Relaxed structures from a DFT study of these cases:
- an O vacancy with 2 N in place of 2 O beside it near the interface of amorphous HfO2 on amorphous InGaZn4O7
- an O vacancy near the interface of amorphous HfO2 on amorphous InGaZn4O7

They can include metastable forms and reference structures, such as a clean host or a free molecule. Learned potentials proposed many of the starting structures, and made any amorphous part.

A periodic cell (Ga11Hf40In11N2O154Zn44, charge +5, net moment 3 μB), relaxed in r2SCAN:
262
Lattice="11 0 0 0 11 0 0 0 26.5684" pbc="T T T"
O 4.313 8.597 0.166
O 2.921 6.407 0.573
O 10.898 7.142 0.55
In 1.448 2.509 0.923
O 9.655 9.513 0.886
O 6.661 8.992 0.997
Zn 7.265 7.143 1.116
Zn 0.12 10.768 1.097
O 6.123 5.57 1.315
O 1.154 4.477 1.44
Zn 2.779 8.302 1.423
Zn 5.837 1.831 1.531
O 1.803 9.915 1.5
O 5.113 0.015 1.6
In 7.923 10.503 1.62
Zn 4.322 5.898 1.923
O 10.806 1.547 2.025
Zn 3.255 0.002 2.185
Zn 10.079 7.864 2.178
O 7.711 1.419 2.34
O 2.577 1.8 2.52
O 8.843 4.071 2.639
Zn 5.461 9.117 2.604
O 5.322 3.284 2.669
Zn 6.881 4.379 2.682
Ga 9.236 2.312 2.773
O 8.346 7.175 2.786
O 4.189 7.716 2.803
Zn 1.37 5.08 3.227
O 3.343 5.349 3.595
O 0.011 6.395 3.641
O 7.019 9.894 3.64
Zn 0.903 1.732 3.749
In 3.649 3.152 3.803
O 10.184 9.07 3.901
O 3.978 10.377 3.981
In 9.006 5.594 4.118
Zn 5.741 0.142 4.428
O 1.622 3.433 4.449
Zn 8.118 8.513 4.405
O 9.875 1.741 4.495
Ga 3.648 6.995 4.471
O 7.071 4.745 4.649
O 2.131 8.171 4.584
Ga 0.322 7.841 4.728
Zn 10.027 10.818 4.701
O 4.946 1.896 5.031
O 1.214 0.154 5.064
Ga 2.673 9.887 5.108
Zn 6.289 3.205 5.343
O 8.231 7.06 5.671
O 5.008 7.218 5.666
O 9.959 4.758 5.866
Zn 0.929 4.474 5.97
Zn 9.479 2.866 6.099
Zn 6.474 5.982 6.105
O 8.912 10.281 6.203
O 2.244 5.802 6.468
O 0.007 7.753 6.534
O 5.95 10.705 6.453
Ga 1.137 1.135 6.655
Zn 5.338 8.83 6.67
Zn 4.638 1.212 6.809
O 7.718 2.158 6.751
O 3.244 9.321 6.799
O 5.299 4.217 6.858
Ga 7.635 0.267 7.029
O 0.335 2.729 6.965
In 9.392 6.34 7.295
O 2.823 0.981 7.379
Zn 1.836 7.426 7.378
Zn 10.122 9.324 7.362
Zn 3.65 4.968 7.481
O 0.325 10.86 7.778
O 7.52 5.335 7.948
O 6.338 8.12 8.238
In 6.645 3.348 8.263
Ga 2.584 10.225 8.335
O 5.17 1.809 8.634
Zn 0.609 3.703 8.729
O 10.601 5.36 8.733
O 9.528 8.105 8.826
O 2.572 3.881 8.947
O 1.766 8.593 8.907
O 7.655 10.88 8.885
O 4.102 6.348 8.952
Zn 3.219 2.074 9.234
Zn 4.535 8.178 9.271
Zn 5.779 0.154 9.478
Ga 0.213 0.637 9.477
In 6.318 6.093 9.485
O 4.196 10.031 9.462
In 7.74 8.839 9.696
O 2.02 0.444 9.764
O 10.751 2.33 9.813
O 7.561 2.806 10.081
In 0.201 8.706 10.291
O 5.379 4.35 10.408
Ga 9.988 5.814 10.368
O 10.099 10.549 10.434
Zn 8.308 1.065 10.483
In 3.392 5.133 10.531
O 5.927 7.76 10.722
O 8.146 6.058 10.828
Zn 5.647 2.45 11.06
O 3.797 1.726 11.242
O 6.493 0.589 11.301
Zn 8.127 4.133 11.276
In 3.308 10.651 11.341
O 10.994 6.97 11.351
O 10.042 4.352 11.611
Zn 10.76 2.522 11.719
O 8.314 8.889 11.694
O 1.567 9.573 11.778
O 2.091 4.408 11.999
O 3.637 6.68 12.178
Zn 9.316 10.404 12.29
Zn 2.519 2.546 12.397
Ga 5.16 7.713 12.368
N 9.083 1.438 12.472
Zn 8.263 7.18 12.592
Zn 2.153 7.994 12.645
O 4.605 9.462 12.572
Zn 0.081 5.456 12.908
Zn 6.287 10.648 12.969
O 0.893 1.615 13.06
O 6.874 4.049 13.053
N 6.057 3.096 13.15
Zn 2.781 5.331 13.551
O 6.372 7.074 13.644
O 1.289 6.747 13.845
O 10.284 9.751 13.848
Zn 1.048 10.699 13.811
O 4.871 0.661 13.985
O 9.481 6.353 13.994
Ga 9.283 2.472 14.058
O 2.94 2.981 14.286
O 10.708 3.879 14.267
O 7.286 9.704 14.347
Zn 10.681 7.885 14.404
O 2.265 9.226 14.363
Zn 6.112 5.386 14.547
Zn 4.058 10.025 14.546
Hf 4.713 2.354 14.962
Hf 1.059 2.566 15.221
O 10.047 1.348 15.333
O 8.347 3.394 15.341
O 3.301 5.871 15.274
Hf 9.005 10.365 15.388
O 1.626 0.681 15.575
Hf 6.743 8.102 15.617
O 4.539 8.459 15.574
Hf 9.45 5.101 15.705
Hf 2.466 7.695 15.743
O 5.296 4.224 15.822
O 7.57 5.922 15.794
O 8.707 8.435 16.121
O 0.524 7.602 16.195
O 7.754 0.728 16.325
O 10.541 10.04 16.633
O 4.932 1.511 16.662
O 2.165 3.508 16.66
O 10.701 3.432 16.876
Hf 9.003 2.155 17.145
Hf 3.531 4.918 17.056
O 5.734 6.938 17.098
O 6.281 9.504 17.081
O 2.689 9.296 17.259
Hf 1.379 10.787 17.378
O 9.77 6.097 17.493
Hf 6.65 5.235 17.569
Hf 6.166 0.458 17.733
O 3.114 6.798 17.676
Hf 10.251 8.184 17.657
O 8.233 3.945 17.87
Hf 4.597 8.488 17.878
O 2.179 1.336 18.273
O 10.457 1.307 18.308
O 5.02 4.441 18.421
Hf 1.012 2.873 18.518
O 7.876 1.072 18.822
O 8.679 8.994 18.817
O 4.731 10.363 18.751
O 0.242 9.72 18.868
O 2.531 4.293 19.011
O 7.479 6.246 19.062
Hf 9.254 5.242 19.347
O 5.435 1.816 19.402
O 0.464 7.26 19.375
O 5.556 7.97 19.748
Hf 9.51 10.827 19.672
O 0.098 4.507 19.928
Hf 4.271 3.45 20.091
Hf 1.73 5.857 20.178
Hf 7.644 8 20.279
Hf 4.4 0.182 20.5
O 0.828 2.142 20.493
O 8.672 3.673 20.464
Hf 1.136 8.956 20.526
O 2.462 10.519 20.495
Hf 7.22 2.136 20.71
O 2.748 7.654 20.7
O 9.06 6.609 20.928
O 9.082 1.271 21.057
O 5.923 3.75 21.136
O 3.46 1.869 21.194
O 8.65 9.618 21.181
O 0.013 10.593 21.168
O 6.304 0.411 21.326
O 3.437 5.024 21.251
Hf 10.276 2.887 21.535
Hf 4.67 7.629 21.613
Hf 1.667 0.875 21.884
O 4.553 9.679 21.933
O 10.991 8.197 22.137
O 1.166 5.958 22.201
O 6.709 8.314 22.167
O 5.769 6.129 22.496
O 7.393 2.528 22.774
Hf 9.919 6.335 22.768
Hf 9.849 10.06 22.838
O 1.449 3.232 22.88
O 10.083 4.295 22.933
Hf 6.29 10.236 22.945
O 10.84 1.259 22.962
O 1.782 9.786 23.016
Hf 6.341 4.284 23.128
Hf 2.711 4.662 23.111
O 3.569 7.368 23.325
Hf 1.572 7.768 23.467
O 8.085 5.587 23.562
O 8.142 10.881 23.602
O 4.438 3.614 23.68
O 8.918 8.147 23.666
O 2.348 1.097 23.855
Hf 7.012 7.257 24.079
O 5.588 0.68 24.267
Hf 0.478 2.421 24.598
O 10.968 6.829 24.551
O 5.852 8.926 24.589
Hf 7.638 1.567 24.724
O 2.349 5.791 24.746
O 10.749 9.759 24.722
Zn 9.084 4.175 24.793
Hf 3.98 1.993 24.969
O 9.473 2.136 25.019
O 7.149 3.626 25.044
Hf 1.831 10.458 25.016
O 5.567 6.065 25.123
O 2.133 8.454 25.293
Hf 3.9 7.176 25.433
O 2.316 3.037 25.634
O 10.904 4.185 25.575
Hf 9.827 8.202 25.69
O 3.586 0.121 25.875
O 8.081 7.255 25.899
O 0.779 0.917 26.082
Hf 5.437 10.214 26.227
O 7.206 0.383 26.328
Zn 5.91 4.439 26.321
Hf 1.028 5.659 26.371
O 5.086 2.648 26.456

A periodic cell (Ga11Hf40In11N2O154Zn44, charge +6, net moment 2 μB), relaxed in r2SCAN:
262
Lattice="11 0 0 0 11 0 0 0 26.5684" pbc="T T T"
O 4.295 8.631 0.181
O 10.877 7.153 0.549
O 2.911 6.429 0.583
In 1.448 2.517 0.92
O 9.64 9.528 0.891
O 6.618 8.975 1.035
Zn 7.258 7.122 1.143
Zn 0.12 10.776 1.098
O 6.127 5.547 1.334
O 1.155 4.482 1.436
Zn 2.772 8.3 1.447
Zn 5.891 1.815 1.488
O 1.792 9.912 1.554
In 7.92 10.503 1.634
O 5.141 10.981 1.598
Zn 4.319 5.91 1.92
O 10.816 1.553 2.032
Zn 3.259 0.009 2.156
Zn 10.075 7.87 2.183
O 7.724 1.423 2.345
O 2.602 1.798 2.502
O 5.341 3.241 2.645
O 8.841 4.076 2.639
Zn 6.88 4.349 2.701
Zn 5.413 9.136 2.667
Ga 9.25 2.318 2.787
O 8.332 7.192 2.788
O 4.189 7.699 2.822
Zn 1.371 5.076 3.225
O 3.357 5.328 3.583
O 0.008 6.397 3.625
O 7.017 9.894 3.626
Zn 0.919 1.73 3.745
In 3.668 3.148 3.8
O 10.186 9.07 3.895
O 4.011 10.355 3.945
In 9.005 5.602 4.12
Zn 5.763 0.162 4.438
O 1.635 3.43 4.435
O 9.884 1.743 4.504
Ga 3.634 6.956 4.505
Zn 8.136 8.55 4.457
O 7.069 4.723 4.642
O 2.137 8.17 4.564
Ga 0.329 7.84 4.717
Zn 10.051 10.82 4.705
O 1.237 0.153 5.046
O 4.955 1.899 5.027
Ga 2.693 9.881 5.086
Zn 6.332 3.176 5.399
O 8.221 7.045 5.665
O 5.022 7.206 5.662
O 9.971 4.764 5.857
Zn 0.946 4.48 5.96
Zn 9.49 2.874 6.115
Zn 6.474 5.959 6.115
O 8.881 10.235 6.154
O 2.282 5.825 6.408
O 5.955 10.699 6.435
O 0.003 7.749 6.519
Ga 1.139 1.139 6.643
Zn 5.346 8.817 6.672
Zn 4.639 1.201 6.803
O 7.72 2.159 6.754
O 3.266 9.32 6.774
O 0.358 2.747 6.949
O 5.312 4.219 6.857
Ga 7.643 0.26 7.014
In 9.396 6.337 7.299
O 2.823 0.965 7.36
Zn 1.836 7.424 7.362
Zn 10.119 9.325 7.35
Zn 3.657 4.976 7.475
O 0.262 10.901 7.744
O 7.529 5.324 7.941
O 6.35 8.114 8.237
In 6.621 3.349 8.311
Ga 2.607 10.219 8.319
O 5.169 1.788 8.618
Zn 0.626 3.705 8.727
O 10.616 5.361 8.728
O 9.529 8.107 8.811
O 2.592 3.881 8.922
O 4.101 6.354 8.942
O 1.737 8.614 8.865
O 7.666 10.87 8.857
Zn 3.228 2.07 9.231
Zn 4.548 8.173 9.277
O 4.199 10.022 9.449
Zn 5.789 0.141 9.467
Ga 0.212 0.642 9.458
In 6.338 6.106 9.478
O 2.021 0.436 9.738
In 7.749 8.845 9.699
O 10.774 2.339 9.81
O 7.568 2.777 10.107
O 5.406 4.331 10.342
In 0.191 8.706 10.281
Ga 10.002 5.802 10.369
O 10.094 10.563 10.424
Zn 8.326 1.035 10.473
In 3.416 5.123 10.519
O 5.941 7.765 10.726
O 8.157 6.052 10.822
Zn 5.675 2.408 11.099
O 3.805 1.713 11.23
O 6.518 0.527 11.279
Zn 8.128 4.13 11.277
O 0.017 6.962 11.338
In 3.304 10.641 11.327
O 10.044 4.348 11.618
Zn 10.761 2.513 11.716
O 8.358 8.872 11.685
O 1.568 9.559 11.755
O 2.117 4.399 11.983
O 3.65 6.672 12.168
Zn 9.329 10.401 12.294
Zn 2.525 2.536 12.389
Ga 5.165 7.713 12.371
N 9.094 1.435 12.48
Zn 8.267 7.174 12.592
Zn 2.155 7.985 12.629
O 4.604 9.463 12.57
Zn 0.085 5.458 12.91
Zn 6.295 10.634 12.965
O 0.9 1.611 13.06
N 6.007 3.097 13.089
O 6.804 4.061 13.059
Zn 2.79 5.327 13.543
O 6.379 7.073 13.644
O 1.3 6.747 13.842
Zn 1.055 10.703 13.818
O 10.293 9.755 13.853
O 4.9 0.673 13.985
O 9.488 6.356 13.995
Ga 9.299 2.475 14.06
O 2.939 2.988 14.279
O 10.719 3.884 14.271
O 7.295 9.697 14.346
Zn 10.691 7.888 14.398
O 2.274 9.229 14.35
Zn 4.068 10.034 14.539
Zn 6.119 5.39 14.562
Hf 4.702 2.359 14.974
Hf 1.067 2.57 15.222
O 10.053 1.353 15.341
O 8.347 3.405 15.326
O 3.309 5.87 15.27
Hf 9.008 10.368 15.389
O 1.637 0.685 15.575
Hf 6.748 8.103 15.619
O 4.544 8.465 15.571
Hf 9.456 5.107 15.704
Hf 2.472 7.697 15.729
O 5.301 4.22 15.831
O 7.577 5.931 15.803
O 8.709 8.442 16.133
O 0.53 7.611 16.193
O 7.757 0.729 16.331
O 10.545 10.048 16.635
O 4.926 1.502 16.669
O 2.175 3.506 16.664
O 10.705 3.433 16.878
Hf 9.003 2.16 17.143
Hf 3.533 4.926 17.057
O 5.726 6.933 17.095
O 6.285 9.5 17.086
O 2.697 9.299 17.252
Hf 1.386 10.783 17.372
O 9.78 6.099 17.495
Hf 6.648 5.235 17.568
Hf 6.165 0.454 17.733
O 3.108 6.803 17.675
Hf 10.253 8.188 17.652
O 8.236 3.95 17.872
Hf 4.595 8.487 17.873
O 2.171 1.334 18.279
O 10.442 1.317 18.322
O 5.016 4.45 18.43
Hf 1.012 2.874 18.517
O 7.867 1.075 18.831
O 8.686 8.998 18.833
O 4.735 10.357 18.76
O 0.244 9.724 18.867
O 2.523 4.297 19.02
O 7.484 6.257 19.055
Hf 9.253 5.248 19.345
O 5.428 1.821 19.407
O 0.453 7.261 19.386
Hf 9.504 10.835 19.667
O 5.553 7.959 19.756
O 0.089 4.509 19.945
Hf 4.266 3.457 20.092
Hf 1.72 5.859 20.181
Hf 7.637 8 20.277
Hf 4.39 0.186 20.498
O 0.82 2.148 20.498
O 8.659 3.681 20.469
Hf 1.125 8.96 20.527
O 2.453 10.522 20.5
Hf 7.214 2.139 20.705
O 2.734 7.658 20.714
O 9.043 6.606 20.944
O 9.073 1.274 21.066
O 5.919 3.751 21.145
O 3.45 1.877 21.195
O 8.619 9.634 21.199
O -0.001 10.597 21.165
O 6.285 0.429 21.341
O 3.437 5.041 21.258
Hf 10.264 2.896 21.53
Hf 4.657 7.622 21.61
Hf 1.659 0.884 21.875
O 4.551 9.671 21.925
O 10.971 8.203 22.146
O 1.155 5.964 22.212
O 6.699 8.302 22.179
O 5.761 6.127 22.53
O 7.386 2.517 22.786
Hf 9.909 6.333 22.774
Hf 9.84 10.071 22.83
O 1.449 3.244 22.892
O 10.071 4.291 22.943
Hf 6.296 10.226 22.925
O 10.837 1.259 22.97
O 1.762 9.79 23.013
Hf 6.339 4.274 23.131
Hf 2.707 4.68 23.115
O 3.558 7.37 23.332
Hf 1.56 7.771 23.466
O 8.079 5.588 23.607
O 8.134 10.874 23.625
O 4.436 3.623 23.689
O 8.9 8.136 23.686
O 2.355 1.098 23.849
Hf 6.986 7.254 24.075
O 5.572 0.65 24.287
Hf 0.467 2.433 24.596
O 10.959 6.839 24.56
O 5.818 8.923 24.591
Hf 7.631 1.564 24.724
O 10.737 9.77 24.729
Zn 9.073 4.17 24.803
O 2.343 5.802 24.759
Hf 3.963 2.006 24.957
O 9.461 2.137 25.029
Hf 1.809 10.468 24.998
O 7.134 3.62 25.055
O 5.553 6.083 25.166
O 2.124 8.474 25.294
Hf 3.887 7.196 25.438
O 2.312 3.042 25.631
O 10.895 4.191 25.583
Hf 9.816 8.219 25.686
O 3.559 0.14 25.899
O 8.026 7.333 25.942
O 0.772 0.924 26.083
Hf 5.401 10.24 26.166
Zn 5.891 4.435 26.32
O 7.177 0.381 26.353
Hf 1.015 5.671 26.374
O 5.082 2.632 26.455

A periodic cell (Ga11Hf40In11N2O154Zn44, charge +4, net moment 2 μB), relaxed in r2SCAN:
262
Lattice="11 0 0 0 11 0 0 0 26.5684" pbc="T T T"
O 4.314 8.598 0.165
O 10.898 7.142 0.546
O 2.923 6.407 0.575
In 1.44 2.511 0.926
O 9.655 9.512 0.885
O 6.658 8.993 1
Zn 7.266 7.145 1.113
Zn 0.118 10.77 1.097
O 6.124 5.574 1.31
O 1.151 4.481 1.441
Zn 2.786 8.303 1.432
Zn 5.831 1.835 1.533
O 1.807 9.919 1.482
O 5.113 0.018 1.592
In 7.922 10.502 1.622
Zn 4.325 5.899 1.931
O 10.8 1.548 2.026
Zn 3.255 0.008 2.18
Zn 10.076 7.862 2.178
O 7.707 1.422 2.335
O 2.573 1.803 2.52
O 5.306 3.302 2.647
O 8.84 4.074 2.642
Zn 5.456 9.118 2.61
Zn 6.877 4.384 2.684
Ga 9.231 2.314 2.779
O 8.342 7.177 2.782
O 4.185 7.716 2.812
Zn 1.363 5.086 3.231
O 3.339 5.352 3.592
O 0.005 6.408 3.63
O 7.017 9.897 3.639
Zn 0.897 1.737 3.754
In 3.645 3.159 3.804
O 10.172 9.081 3.903
O 3.978 10.385 3.974
In 9.001 5.601 4.125
Zn 5.744 0.139 4.444
O 1.615 3.441 4.446
Zn 8.114 8.517 4.409
O 9.867 1.746 4.498
Ga 3.633 6.991 4.49
O 7.064 4.754 4.644
O 2.123 8.185 4.567
Ga 0.314 7.851 4.727
Zn 10.017 10.822 4.726
O 4.95 1.902 5.013
O 1.205 0.16 5.056
Ga 2.669 9.897 5.101
Zn 6.298 3.205 5.344
O 8.228 7.063 5.665
O 5.012 7.238 5.66
O 9.96 4.772 5.868
Zn 0.931 4.482 5.981
Zn 9.478 2.88 6.106
Zn 6.464 5.989 6.117
O 8.904 10.288 6.226
O 2.27 5.82 6.415
O 0.007 7.755 6.529
O 5.957 10.727 6.464
Ga 1.122 1.135 6.659
O 7.713 2.176 6.745
Zn 5.351 8.841 6.682
Zn 4.625 1.231 6.794
O 5.284 4.226 6.829
O 3.245 9.329 6.784
O 0.33 2.738 6.958
Ga 7.642 0.287 7.068
In 9.377 6.355 7.311
O 2.813 0.985 7.358
Zn 1.851 7.429 7.35
Zn 10.12 9.318 7.385
Zn 3.646 4.982 7.487
O 0.317 10.856 7.765
O 7.489 5.36 7.941
In 6.62 3.366 8.25
O 6.362 8.161 8.246
Ga 2.587 10.219 8.332
O 5.137 1.836 8.606
O 10.58 5.341 8.731
Zn 0.588 3.685 8.754
O 9.514 8.076 8.814
O 2.556 3.909 8.927
O 4.099 6.366 8.939
O 1.78 8.572 8.883
O 7.661 10.934 8.929
Zn 3.176 2.086 9.219
Zn 4.568 8.183 9.266
Zn 5.757 0.169 9.422
O 4.192 10.027 9.442
Ga 0.198 0.598 9.487
In 6.34 6.083 9.538
O 2.022 0.42 9.744
In 7.771 8.884 9.713
O 10.801 2.3 9.837
O 7.477 2.868 10.079
In 0.268 8.659 10.309
O 5.318 4.388 10.424
Ga 9.979 5.773 10.38
O 10.165 10.434 10.419
In 3.354 5.174 10.523
Zn 8.126 1.147 10.68
O 5.942 7.769 10.726
O 8.147 6.021 10.863
Zn 5.573 2.498 11.052
O 3.734 1.781 11.211
O 6.287 0.586 11.281
Zn 8.173 4.068 11.349
In 3.355 10.688 11.337
O 10.987 6.938 11.355
O 10.077 4.31 11.6
O 8.285 8.935 11.726
Zn 10.689 2.388 11.76
O 1.64 9.56 11.776
O 2.066 4.459 12.007
O 3.67 6.674 12.196
Zn 9.373 10.467 12.268
N 9.018 1.451 12.44
Zn 2.489 2.594 12.389
Ga 5.186 7.72 12.374
Zn 8.299 7.202 12.58
O 4.601 9.453 12.595
Zn 2.222 8.011 12.681
Zn 0.143 5.408 12.886
Zn 6.297 10.655 12.967
O 0.978 1.602 13.113
N 6.02 3.115 13.149
O 6.823 4.079 13.053
Zn 2.818 5.329 13.568
O 6.382 7.087 13.66
O 1.322 6.752 13.849
O 10.31 9.729 13.84
Zn 1.069 10.704 13.798
O 4.845 0.67 13.977
Ga 9.213 2.407 14.01
O 9.499 6.347 13.975
O 2.96 3.047 14.29
O 10.716 3.885 14.27
Zn 10.71 7.869 14.366
O 2.267 9.233 14.396
O 7.266 9.712 14.367
Zn 6.114 5.394 14.547
Zn 4.065 10.027 14.555
Hf 4.709 2.361 14.956
Hf 1.056 2.56 15.187
O 10.044 1.344 15.32
O 8.36 3.385 15.331
O 3.325 5.883 15.292
Hf 9.021 10.362 15.353
O 1.637 0.689 15.606
Hf 6.752 8.103 15.619
O 4.535 8.469 15.604
Hf 9.469 5.085 15.666
O 5.308 4.227 15.835
O 7.581 5.914 15.787
Hf 2.461 7.693 15.756
O 8.71 8.436 16.116
O 0.52 7.59 16.192
O 7.764 0.714 16.325
O 10.537 10.038 16.632
O 4.948 1.511 16.658
O 2.164 3.498 16.665
O 10.701 3.425 16.876
Hf 9.013 2.148 17.123
Hf 3.535 4.907 17.057
O 5.739 6.931 17.101
O 6.291 9.495 17.096
O 2.678 9.28 17.286
Hf 1.377 10.786 17.382
Hf 6.655 5.22 17.549
O 9.771 6.082 17.479
Hf 10.241 8.178 17.636
Hf 6.176 0.449 17.723
O 3.11 6.779 17.702
O 8.223 3.919 17.884
Hf 4.598 8.482 17.875
O 2.186 1.324 18.296
O 10.461 1.298 18.307
O 5.025 4.437 18.425
Hf 1.019 2.865 18.502
O 7.878 1.056 18.827
O 8.674 8.983 18.817
O 4.735 10.357 18.75
O 0.228 9.71 18.869
O 2.536 4.277 19.019
O 7.484 6.235 19.055
Hf 9.256 5.228 19.325
O 5.439 1.811 19.402
O 0.47 7.254 19.371
Hf 9.507 10.819 19.661
O 5.562 7.958 19.752
O 0.102 4.504 19.922
Hf 4.276 3.445 20.085
Hf 1.737 5.855 20.162
Hf 7.647 7.984 20.271
Hf 4.402 0.177 20.495
O 0.832 2.143 20.497
O 8.675 3.668 20.469
Hf 1.134 8.95 20.516
O 2.464 10.511 20.499
Hf 7.225 2.129 20.7
O 2.748 7.654 20.707
O 9.067 6.596 20.922
O 9.085 1.261 21.057
O 5.928 3.741 21.137
O 3.464 1.864 21.196
O 3.453 5.035 21.243
O 8.652 9.61 21.18
O 0.017 10.589 21.167
O 6.303 0.411 21.33
Hf 10.276 2.882 21.527
Hf 4.673 7.619 21.607
Hf 1.669 0.873 21.878
O 4.558 9.67 21.928
O 10.994 8.194 22.134
O 1.173 5.957 22.194
O 6.713 8.306 22.167
O 5.775 6.121 22.498
O 7.401 2.521 22.773
Hf 9.927 6.328 22.757
Hf 9.851 10.056 22.829
O 1.471 3.239 22.89
O 10.095 4.287 22.934
Hf 6.293 10.228 22.94
O 10.846 1.263 22.959
O 1.786 9.783 23.023
Hf 6.349 4.275 23.123
Hf 2.725 4.674 23.102
O 3.573 7.358 23.325
Hf 1.577 7.767 23.46
O 8.093 5.582 23.56
O 8.145 10.876 23.6
O 4.446 3.613 23.68
O 8.923 8.14 23.661
O 2.345 1.094 23.857
Hf 7.014 7.251 24.073
O 5.591 0.673 24.266
O 10.973 6.827 24.547
Hf 0.487 2.422 24.592
O 5.856 8.921 24.589
Hf 7.644 1.562 24.719
O 2.355 5.785 24.749
O 10.748 9.758 24.72
Zn 9.091 4.17 24.788
Hf 3.981 1.991 24.964
O 9.478 2.134 25.015
O 7.155 3.623 25.043
Hf 1.83 10.454 25.02
O 5.569 6.065 25.126
O 2.134 8.449 25.291
Hf 3.902 7.174 25.435
O 2.322 3.029 25.644
O 10.91 4.182 25.578
Hf 9.829 8.2 25.683
O 3.589 0.117 25.87
O 8.082 7.256 25.896
O 0.777 0.916 26.081
Hf 5.441 10.214 26.223
O 7.213 0.375 26.323
Zn 5.913 4.437 26.318
O 5.095 2.642 26.447
Hf 1.032 5.661 26.37
